Simulation summary

Lu12AlZr10O42P (space group Cm, #8) / r2SCAN / magnetic moment 0.00 μB/atom
Ni2GeTc2TeO14 (space group P-31c, #163) / r²SCAN+U+rVV10 / magnetic moment 0.00 μB/atom
Sn5Ni2 (space group I4/mmm, #139), (001) slab / RPBE / adsorption energy of OH by RPBE 0.43 eV
Ni12TaGe3 (space group P4/mmm, #123) / r2SCAN / density 10.14 g/cm³ / energy above competing phases 23 meV/atom / cohesive energy 4.96 eV/atom / states at Fermi level 0.39 per eV per atom
Ga7Co8Sc17 (space group Fm-3m, #225) / r2SCAN / shear modulus 54 GPa / Young's modulus 134 GPa
Be2PoTe (space group P-4m2), interstitial H / r²SCAN, against HSE06's band edges / defect's donor level, below the conduction-band bottom 1.45 eV / defect's deepest level, from the nearer band edge 0.64 eV / defect's acceptor level, above the valence-band top 0.64 eV / formation energy of interstitial H⁺ at the valence-band top 1.46 eV
Ag6Ge2SiS9 (space group Cc) / r²SCAN+rVV10 / bulk modulus 44 GPa
ordered PtAs0.5P1.5 (space group P2_1, #4) / the study of doping limits (r²SCAN, against HSE06's band edges) / p-type doping limit above the valence-band top -0.97 eV / n-type doping limit below the conduction-band bottom -0.76 eV